{"compound": "zinc-blende BeSe", "space_group": "F-43m", "system": "Sn_Be defect, on 1 of 16 sublattice sites", "method": "HSE06 hybrid DFT", "theoretical max. energy gap near E_F [eV]": 1.580, "theoretical electronic gap between occupied and empty levels [eV]": 1.429, "experiment": "undoped BeSe (adamantine, F-43m): band gap = 4.3 eV (300 K)"}
{"compound": "In2Ga3P5", "space_group": "I-4m2", "method": "GGA-PBEsol", "mean atomic volume [Å^3/atom]": 22.1}
{"compound": "Zr3IrRhAuZn3", "space_group": "P3", "method": "HSEsol", "DOS within ~0.4 eV of E_F [states/eV per atom]": 0.503}
{"compound": "Lu2Te3 (11-20)", "space_group": "R-3", "system": "14.6 Å slab", "method": "optB88-vdW", "conduction band minimum below the vacuum level [eV]": 4.61}
{"compound": "SnGe5Si2", "space_group": "Amm2", "system": "neutral Ge vacancy (site 3 of 4), 32-atom cell, from the pure elements", "method": "r2SCAN meta-GGA", "remark": "doubtful: a label or description may not fit the structure that was computed", "E_form [eV]": 1.53}
{"compound": "NTa (10-10)", "space_group": "P-62m", "system": "16.5 Å slab", "method": "r2SCAN meta-GGA", "specific surface energy [J/m²]": 2.93}
{"compound": "C4Ge3Si6Sn", "space_group": "Cm", "system": "neutral V_C defect (site 2 of 4), periodic cell with 42 atoms", "method": "GGA-PBEsol", "DOS within ~0.4 eV of E_F [states/eV per atom]": 0.196}
{"compound": "GeMn2Se4 (101)", "space_group": "I-42m", "system": "10.1 Å slab", "method": "r2SCAN meta-GGA", "remark": "not the ground state", "conduction band minimum below the vacuum level [eV]": 4.74}
{"compound": "AgBaFS (100)", "space_group": "P4/nmm", "system": "4.2 Å slab", "method": "HSE06 hybrid DFT", "theoretical electronic band gap [eV]": 2.27}
{"compound": "AlHfNiPd", "space_group": "P-6m2", "method": "HISS", "DOS within ~0.2 eV of E_F [states/eV per atom]": 0.415}
{"compound": "FH2K3", "space_group": "P-3m1", "method": "HISS", "theoretical electronic band gap [eV]": 5.18}
{"compound": "O5Ta2", "space_group": "Cmcm", "system": "neutral V_Ta defect, periodic cell with 42 atoms", "method": "r2SCAN+D3(BJ)-ATM", "net spin magnetization integrated over the cell [Bohr magnetons]": 1, "maximum local spin moment [Bohr magnetons]": 0.509}
{"compound": "CuGaMg2Se4", "space_group": "I-42m", "system": "Cl_Se defect, on 1 of 20 sublattice sites", "method": "r2SCAN+D4", "net spin magnetization integrated over the cell [Bohr magnetons]": 1, "maximum local spin moment [Bohr magnetons]": 0.266}
{"compound": "Ga4SSe3", "space_group": "Pmn21", "system": "neutral Se_S defect, 32-atom cell, μ_i = μ_i(pure element)", "method": "PBEsol+D3(BJ)", "remark": "doubtful: it includes the strain energy of another functional's geometry", "E_form [eV]": 0.36}
{"compound": "Mo4S5Se2Te", "space_group": "Pm", "system": "sheet, 3 layers", "method": "SCAN+rVV10", "remark": "doubtful", "conduction band minimum below the vacuum level [eV]": 3.74}
{"compound": "ScPbIO6", "space_group": "P312", "method": "GGA-PBEsol", "frequency of the lowest Γ-point optical mode (negative values denote imaginary frequencies) [cm^-1]": 73.75, "⟨ε_∞⟩": 4.709, "directionally averaged long-wavelength refractive index": 2.170}
{"compound": "CuGa3Gd (100)", "space_group": "I4mm", "system": "8.2 Å slab", "method": "r2SCAN meta-GGA", "net magnetization [Bohr magnetons per atom]": 1.44}
{"compound": "BaPtSr (11-20)", "space_group": "P3m1", "system": "4.4 Å slab", "method": "rev-vdW-DF2", "remark": "doubtful: the gap is so narrow that the bands may be crossed or inverted", "theoretical electronic band gap [eV]": 0.02}
{"compound": "CGe3Si4", "space_group": "I-42m", "system": "N_C defect, on 1 of 8 sublattice sites", "method": "HSE06 hybrid DFT", "theoretical max. energy gap near E_F [eV]": 0.660, "theoretical electronic gap between occupied and empty levels [eV]": 0.000}
{"compound": "MgSc2Ir", "space_group": "P4/mmm", "system": "(110) surface, 13.2 Å film", "method": "HSE03", "E_vac − E_F [eV]": 3.57}
{"compound": "Ca4PbTe5", "space_group": "I4/mmm", "method": "PET-MAD-S 1.6 (machine-learned potential)", "frequency of the lowest Γ-point optical mode (negative values denote imaginary frequencies) [cm^-1]": 29.41}
{"compound": "Al5Au7", "space_group": "C2/m", "system": "Pd_Au defect (next to 4 Al and 9 Au), on 1 of 21 sublattice sites", "method": "r2SCAN+SOC", "remark": "doubtful: it includes the strain energy of another functional's geometry", "substitutional energy [eV]": -0.93}
{"compound": "Cu2GaLa2", "space_group": "C2/m", "system": "Ag_Cu defect, on 1 of 14 sublattice sites", "method": "r2SCAN meta-GGA", "a-axis lattice constant [Å]": 7.051, "lattice constant b [Å]": 9.206, "unit-cell parameter c [Å]": 4.352, "mean dopant–neighbour distance over the 10 closest atoms [Å]": 3.044, "ΔV/V (per-atom volumes) [%]": 1.341}
{"compound": "O2Sr (100)", "space_group": "Immm", "system": "14.7 Å slab", "method": "HSE06 hybrid DFT", "average nearest-neighbor distance [Å]": 1.820, "distance between the top and bottom atomic planes of the slab [Å]": 12.51, "minimum interatomic distance [Å]": 1.466}